Calculated properties

Compound  Case  Functional  Isotropic HFCC for ¹³C [MHz]  Axial component b of the carbon-13 hyperfine tensor (A∥ = a + 2b) [MHz]  Spin density integrated over the atom's Voronoi cell [electrons]
4H-SiC  Be-Ti pair (BeSi–TiSi), 4H polytype, charge 0, spin 1, on the hexagonal site of Si and the quasi-cubic site of Si, about Cs symmetry, nucleus: C with 1 Be at 1.79 Å, 2 Si at 1.85 Å and 1 Ti at 2.01 Å, 3.03 Å from the atom with the most spin  DD-PBE0 on HSE06 geometries  17.3  12.4  0.278